the gas-phase reaction Zr(MeCp)Br3 → Zr(MeCp)Br2 + Br
functional: PBE0-D3(BJ)
Zr-Br bond length to the leaving ligand in the reactant: 2.511 angstrom
total Wiberg-Mayer bond order to the dissociating ligand: 1.00
relaxed bond stiffness (inverse compliance) of the bond being cleaved: 178 N/m
q_Bader(leaving ligand) in the reactant: -0.60 e
D_e (frozen fragment geometries): 439 kJ/mol